Compound, System, Functional, Remark, Result
HfO2 film on the Si(001) substrate, Si atom (bonded to 4 Si at 2.41 to 2.54 Å; 0.8 Å from the defect's centre; 4.0 Å into the Si from the interface) at a Si vacancy (charge -1; spin moment 1 μB; 4.6 Å into the Si from the interface) in a stack, r2SCAN ΔSCF on HSE06 geometries, atoms' shifts narrowly missed their lab check; one small model of the interface; the mean of any spin-split line; atoms move off their sites; the frozen core made Si's shifts 12% too large in test molecules, "EB(Si 2p, with defect) − EB(Si 2p, same atom without defect) 0.38 eV"
monoclinic HfO2(001) on amorphous SiO2, Si atom (bonded to 3 O at 1.63 to 1.66 Å and 1 Si at 2.47 Å; 1.4 Å from the defect's centre; 5.7 Å into the amorphous SiO2 from the interface) at an O vacancy (charge 0; 4.9 Å into the amorphous SiO2 from the interface) in a stack, HSE06 ΔSCF, atoms' shifts narrowly missed their lab check; one small model of the interface; the frozen core made Si's shifts 12% too large in test molecules, Si 2p XPS peak shift toward higher binding energy from the average position inside the amorphous SiO2 before the defect is introduced -0.42 eV
nitrided SiO2 film on the polar 4H-SiC surfaces, Si atom (bonded to 1 H at 1.80 Å and 3 C at 1.81 Å; bonded to the added H; 3.8 Å into the 4H-SiC from the interface at the Si face (0001) of 4H-SiC) at interstitial H (charge +1; 2.0 Å into the 4H-SiC from the interface at the Si face (0001) of 4H-SiC) in a stack, PBEsol ΔSCF on HSE06 geometries, atoms' shifts narrowly missed their lab check; one small model of the interface; the frozen core made Si's shifts 12% too large in test molecules, "EB(Si 2p, with defect) − EB(Si 2p, same atom without defect) 0.99 eV; Si 2p initial-state shift referenced to the same atom without the defect 1.08 eV; final-state contribution to the Si 2p core-level shift relative to the same atom without the defect -0.09 eV"
SiO2/Si3N4 stack, Si atom (bonded to 3 N at 1.80 to 2.12 Å; 3.4 Å from the defect's centre; 6.3 Å into the amorphous Si3N4 from the other interface) at an N vacancy (charge -2; spin moment 1 μB; 4.6 Å into the amorphous Si3N4 from the interface) in a stack, PBEsol ΔSCF on HSE06 geometries, atoms' shifts narrowly missed their lab check; one small model of the interface; the mean of any spin-split line; atoms move off their sites; the frozen core made Si's shifts 12% too large in test molecules, "EB(Si 2p, with defect) − EB(Si 2p, same atom without defect) -2.40 eV"
SiO2 film on the Si(111) substrate, Si atom (bonded to 3 O at 1.61 to 1.63 Å and 1 Si at 2.48 Å; 1.2 Å from the defect's centre; 2.1 Å into the amorphous SiO2 from the interface) at an O vacancy (charge 0; 1.0 Å into the amorphous SiO2 from the interface) in a stack, r2SCAN ΔSCF on HSE06 geometries, atoms' shifts narrowly missed their lab check; one small model of the interface; the frozen core made Si's shifts 12% too large in test molecules; includes this model's interface dipole, Si 2p XPS chemical shift from the mean binding energy inside the defect-free silicon 2.95 eV
HfO2/SiO2 gate stack on Si0.75Ge0.25(001) biaxially strained to Si, "Si atom (bonded to 1 H at 1.48 Å, 2 Si at 2.32 to 2.33 Å and 1 Ge at 2.38 Å; bonded to the added H; 1.6 Å into the Si0.75Ge0.25 from the Si0.75Ge0.25/SiO2 interface at the channel's upper face) at a Si vacancy with added 2 H (charge -1; spin moment 1 μB; 2.5 Å into the Si0.75Ge0.25 from the Si0.75Ge0.25/SiO2 interface at the channel's upper face) in a stack", PBEsol ΔSCF on HSE06 geometries, atoms' shifts narrowly missed their lab check; one small model of the interface; the alloy is an ordered stand-in; the mean of any spin-split line; the frozen core made Si's shifts 12% too large in test molecules, Si 2p BE shift (reference: mean line position inside defect-free Si0.75Ge0.25) -0.39 eV
SiO2 on Si0.5Ge0.5(001) strained to Si, Si atom (bonded to 3 O at 1.62 to 1.65 Å and 1 Si at 2.56 Å; 1.3 Å from the defect's centre; 1.7 Å into the amorphous SiO2 from the interface) at an O vacancy (charge 0; 2.2 Å into the amorphous SiO2 from the interface) in a stack, HSE06 ΔSCF, atoms' shifts narrowly missed their lab check; one small model of the interface; the alloy is an ordered stand-in; the frozen core made Si's shifts 12% too large in test molecules; includes this model's interface dipole, Si 2p BE shift (reference: mean line position inside defect-free Si0.5Ge0.5) 3.20 eV
amorphous Hf0.5Zr0.5O2 on amorphous SiO2, Si atom (bonded to 3 O at 1.53 to 1.55 Å; 2.0 Å from the defect's centre; 3.5 Å into the amorphous SiO2 from the interface) at an O vacancy (charge +2; 3.1 Å into the amorphous SiO2 from the interface) in a stack, HSE06 ΔSCF, atoms' shifts narrowly missed their lab check; one small model of the interface; includes a wider rearrangement of the stack; the frozen core made Si's shifts 12% too large in test molecules, Si 2p XPS peak shift toward higher binding energy from the average position inside the amorphous SiO2 before the defect is introduced 2.25 eV
Si-I, "pair made of a substitutional Pt atom and a substitutional Te atom (Pt_Si–Te_Si), charge +2, atom: Si with 3 Si at 2.33 to 2.35 Å and 1 Te at 2.59 Å, 2.6 Å from the defect", HSE06 ΔSCF on r2SCAN geometries, such values missed their lab check; one k-point can split like atoms by about 0.3 eV; the frozen core may make Si's shifts 10 to 20% too large, Si 2p binding energy shift with respect to the pristine bulk 1.18 eV
HfSiO4 film on the Si(001) substrate, "Si atom (bonded to 1 O at 1.67 Å, 2 Si at 2.36 to 2.37 Å and 1 Hf at 2.79 Å; 1.3 Å from the defect's centre; 0.4 Å into the Si from the interface) at an O vacancy (charge 0; 0.4 Å into the amorphous HfSiO4 from the interface) in a stack", HSE06 ΔSCF, atoms' shifts narrowly missed their lab check; one small model of the interface; the frozen core made Si's shifts 12% too large in test molecules, "EB(Si 2p, with defect) − EB(Si 2p, same atom without defect) -1.04 eV"
Si3N4 on the polar faces of Al0.25Ga0.75N, Si atom (bonded to 3 N at 1.73 to 1.77 Å and 1 Si at 2.64 Å; 1.3 Å from the defect's centre; 3.3 Å into the amorphous Si3N4 from the interface at the N face (000-1) of Al0.25Ga0.75N) at an N vacancy (charge -1; 4.0 Å into the amorphous Si3N4 from the interface at the N face (000-1) of Al0.25Ga0.75N) in a stack, HSE06 ΔSCF, atoms' shifts narrowly missed their lab check; one small model of the interface; a bond of the stack has broken; the frozen core made Si's shifts 12% too large in test molecules, "EB(Si 2p, with defect) − EB(Si 2p, same atom without defect) -0.61 eV"
a-SiO2 on a-InGaZnO4 (model 2), Si atom (bonded to 3 O at 1.59 to 1.64 Å and 1 F at 1.62 Å; bonded to the added F; 0.5 Å into the amorphous SiO2 from the interface) at an O vacancy with added H and F (charge +2; 0.9 Å into the amorphous InGaZnO4 from the interface) in a stack, r2SCAN ΔSCF on HSE06 geometries, atoms' shifts narrowly missed their lab check; one small model of the interface; the frozen core made Si's shifts 12% too large in test molecules, Si 2p XPS peak shift toward higher binding energy from the average position inside the amorphous SiO2 before the defect is introduced 1.41 eV
HfO2/SiO2 gate stack on Si0.5Ge0.5(001) biaxially strained to Si, "Si atom (bonded to 1 F at 1.60 Å, 1 O at 1.65 Å, 1 Si at 2.32 Å and 1 Ge at 2.33 Å; bonded to the added F; 0.8 Å into the Si0.5Ge0.5 from the Si0.5Ge0.5/SiO2 interface at the channel's upper face) at a Si dangling bond (backed by one Ge, one O and one Si) with added F (charge 0; 0.2 Å into the Si0.5Ge0.5 from the Si0.5Ge0.5/SiO2 interface at the channel's upper face) in a stack", HSE06 ΔSCF, atoms' shifts narrowly missed their lab check; one small model of the interface; the alloy is an ordered stand-in; the frozen core made Si's shifts 12% too large in test molecules, Si 2p BE shift (reference: mean line position inside defect-free Si0.5Ge0.5) 1.87 eV
SiO2/Si0.75Ge0.25(110) stack with the Si0.75Ge0.25 coherently strained to silicon, "Si atom (bonded to 1 F at 1.61 Å, 2 Si at 2.34 to 2.35 Å and 1 Ge at 2.35 Å; bonded to the added F; 0.9 Å into the Si0.75Ge0.25 from the interface) at a Si dangling bond (backed by two Si and one Ge) with added F (charge 0; 0.3 Å into the Si0.75Ge0.25 from the interface) in a stack", PBEsol ΔSCF on HSE06 geometries, atoms' shifts narrowly missed their lab check; one small model of the interface; the frozen core made Si's shifts 12% too large in test molecules, "EB(Si 2p, with defect) − EB(Si 2p, same atom without defect) 0.93 eV; Si 2p initial-state shift referenced to the same atom without the defect 0.83 eV; final-state contribution to the Si 2p core-level shift relative to the same atom without the defect 0.10 eV"
Si3N4 film on the Si(111) substrate, Si atom (bonded to 3 N at 1.76 to 1.87 Å and 1 Si at 2.50 Å; 2.1 Å from the defect's centre; 1.1 Å into the amorphous Si3N4 from the interface) at an N vacancy (charge -1; 1.2 Å into the amorphous Si3N4 from the interface) in a stack, HSE06 ΔSCF, atoms' shifts narrowly missed their lab check; one small model of the interface; the frozen core made Si's shifts 12% too large in test molecules; includes this model's interface dipole, Si 2p XPS chemical shift from the mean binding energy inside the defect-free silicon 0.54 eV